{"compound": "Sr₂AgAuBi₂ (112̄0)", "space_group": "No. 187", "system": "film 7.4 angstroms in thickness", "method": "PBE+D4", "remark": "doubtful: it includes the strain energy of another functional's geometry", "surface energy σ [J/m2]": 0.74}
{"compound": "2H-ScCuO₂ (112̄0)", "space_group": "No. 194", "system": "film 8.1 angstroms in thickness", "method": "rigid-ion Morse (force field)", "surface energy σ [J/m2]": 1.19}
{"compound": "In₂Ga₃As₅ (010)", "space_group": "No. 8", "system": "film 6.2 angstroms in thickness", "method": "GGA-PBEsol", "surface energy σ [J/m2]": 0.64}
{"compound": "wurtzite HgTe (112̄0)", "system": "film 11.5 angstroms in thickness", "method": "SevenNet-0 (machine-learned potential)", "surface energy σ [J/m2]": 0.05}
{"compound": "NiCu₂ (100)", "space_group": "No. 12", "system": "film 15.2 angstroms in thickness", "method": "EAM (force field)", "surface energy σ [J/m2]": 2.59}
{"compound": "NbCoPb (110)", "space_group": "No. 216", "system": "film 8.5 angstroms in thickness", "method": "GGA-PBE", "remark": "doubtful: it includes the strain energy of another functional's geometry", "surface energy σ [J/m2]": 1.57}
{"compound": "TiSi (101̄0)", "space_group": "No. 194", "system": "film 5.9 angstroms in thickness", "method": "GGA-PBE", "remark": "doubtful: it includes the strain energy of another functional's geometry", "surface energy σ [J/m2]": 1.35}
{"compound": "W₃Mo₂ (100)", "space_group": "No. 12", "system": "film 19.5 angstroms in thickness", "method": "PET-OMat-S (machine-learned potential)", "surface energy σ [J/m2]": 3.40}
{"compound": "TiMo₃N₂ (010)", "space_group": "No. 44", "system": "film 8.4 angstroms in thickness", "method": "r²SCAN", "remark": "doubtful: it includes the strain energy of another functional's geometry", "surface energy σ [J/m2]": 2.01}
{"compound": "Pb₂SSe (100)", "space_group": "No. 31", "system": "film 6.4 angstroms in thickness", "method": "PET-OMAD-S (machine-learned potential)", "remark": "doubtful", "surface energy σ [J/m2]": 0.55}
{"compound": "LiNbO3-type ZnGeO₃ (112̄0)", "system": "film 5.0 angstroms in thickness", "method": "rigid-ion Morse (force field)", "surface energy σ [J/m2]": 1.75}
{"compound": "Hf3TiC2N2", "space_group": "P4mm", "system": "(110) surface, 9.1 Å film", "method": "r²SCAN", "surface energy σ [J/m2]": 1.58}
{"compound": "Ti₃Pt₃Ge₂Si (112̄0)", "space_group": "No. 156", "system": "film 8.4 angstroms in thickness", "method": "GGA-PBEsol", "remark": "doubtful: it includes the strain energy of another functional's geometry", "surface energy σ [J/m2]": 2.27}
{"compound": "KInTe2", "space_group": "I4/mcm", "system": "(101) surface, 11.4 Å film", "method": "GGA-PBE", "surface energy σ [J/m2]": 0.28}
{"compound": "SnSeS", "space_group": "Imma", "system": "(110) surface, 8.0 Å film", "method": "PET-OMAD-S (machine-learned potential)", "surface energy σ [J/m2]": 0.32}
{"compound": "HfSnO₄ (110)", "space_group": "No. 109", "system": "film 4.8 angstroms in thickness", "method": "GGA-PBEsol", "surface energy σ [J/m2]": 1.34}
{"compound": "Ti2N2O", "space_group": "Cmc21", "system": "(110) surface, 5.2 Å film", "method": "MACE-MPA-0 (machine-learned potential)", "surface energy σ [J/m2]": 1.06}
{"compound": "In₂AlSb₃ (112̄0)", "space_group": "No. 156", "system": "film 9.1 angstroms in thickness", "method": "GGA-PBEsol", "surface energy σ [J/m2]": 0.46}
{"compound": "WMoGe₂Si₂ (010)", "space_group": "No. 38", "system": "film 9.3 angstroms in thickness", "method": "PET-OMat-S (machine-learned potential)", "surface energy σ [J/m2]": 1.68}
{"compound": "MgCuSe2", "space_group": "Pmn21", "system": "(100) surface, 6.0 Å film", "method": "GGA-PBEsol", "surface energy σ [J/m2]": 0.45}
{"compound": "2H-GaAs (101̄0)", "system": "film 6.9 angstroms in thickness", "method": "GGA-PBE", "remark": "doubtful: it includes the strain energy of another functional's geometry", "surface energy σ [J/m2]": 0.46, "expt.": "GaAs (zinc-blende, F-43m): surface energy 0.86 J/m² ((110) face)"}
{"compound": "PbCdS₂ (101̄0)", "space_group": "No. 166", "system": "film 3.5 angstroms in thickness", "method": "SCAN", "remark": "doubtful: it includes the strain energy of another functional's geometry", "surface energy σ [J/m2]": 0.53}
{"compound": "CdZn₂Se₃ (010)", "space_group": "No. 44", "system": "film 6.2 angstroms in thickness", "method": "PBEsol+D3(BJ)", "surface energy σ [J/m2]": 0.76}
{"compound": "ZrAs₂ (001)", "space_group": "No. 62", "system": "film 9.1 angstroms in thickness", "method": "PET-OMat-S (machine-learned potential)", "surface energy σ [J/m2]": 1.14}